At the PET-OMat-S (machine-learned potential) level, Ti4FeCo3 (space group Im-3m) shows a transverse speed of sound in a polycrystal of 3.120 km/s and an elastic Debye temperature of 440.8 K.
At the GGA-PBEsol level, K₄Se₃S₃ (space group P1) shows a transverse speed of sound in a polycrystal of 1.859 km/s and an elastic Debye temperature of 202.1 K.
According to SevenNet-0 (machine-learned potential), GaAlV₂O₆ (space group R3) has a transverse speed of sound in a polycrystal of 3.076 km/s and an elastic Debye temperature of 479.7 K.
At the PET-OMat-S (machine-learned potential) level, Bi₅Pt₄P₃ (space group R3) shows a transverse speed of sound in a polycrystal of 1.748 km/s and an elastic Debye temperature of 208.0 K.
At the DFT-LDA level, Si₇Ge (space group P4̄3m) shows a transverse speed of sound in a polycrystal of 4.774 km/s and an elastic Debye temperature of 581.3 K.
According to MACE-MPA-0 (machine-learned potential), Ta2NbWO8 (space group P-1) (remark: doubtful: it relaxed to a cell whose proportions differ from the given one's by over 8%) has a transverse speed of sound in a polycrystal of 2.557 km/s and an elastic Debye temperature of 371.1 K.
At the AM05 level, MoVH (space group Cm) shows a transverse speed of sound in a polycrystal of 3.420 km/s and an elastic Debye temperature of 525.0 K.
According to MACE-MPA-0 (machine-learned potential), Cu₂Ag₂Rh₃Co (space group P1) has a transverse speed of sound in a polycrystal of 2.236 km/s and an elastic Debye temperature of 308.0 K.